According to r²SCAN, the (100) surface of Hf3Si2 [P4/mbm] (ending in Si over Hf) has a vacuum work function of 4.11 eV. At the r²SCAN level, a (001)-oriented surface of Zr$_{5}$TaN$_{6}$ [C2/m] (outermost layer half a plane of Zr, subsurface 3 N) shows a vacuum work function of 3.62 eV. According to r²SCAN, a (100)-oriented surface of La$_{4}$Mg$_{7}$Ge$_{6}$ [C2/m] (outermost layer La, subsurface Mg) has a vacuum work function of 2.55 eV. According to r²SCAN, a (010)-oriented surface of Sc$_{9}$Te$_{2}$ [Cmc2$_{1}$] (outermost layer Sc, subsurface Sc (out of 3 Sc), 2 Sc (out of 3 Sc) and Sc) has a vacuum work function of 3.34 eV. At the r²SCAN level, a (100)-oriented surface of TmAl$_{2}$ [Fd$\bar{3}$m] (outermost layer 2 Al, subsurface Tm) shows a vacuum work function of 4.21 eV. According to r2SCAN+rVV10, a (010)-oriented surface of AuTaTe$_{5}$ [Cmcm] (outermost layer Te, subsurface 4 Te) has a vacuum work function of 4.59 eV. At the r²SCAN level, the (10-12) surface of InTaS2 [P-6m2] (ending in half a plane of S over TaS) shows a vacuum work function of 4.72 eV. At the r²SCAN level, the (001) surface of LaPd4Sb [Cmmm] (ending in LaPd2 over Pd2Sb) shows a vacuum work function of 3.99 eV.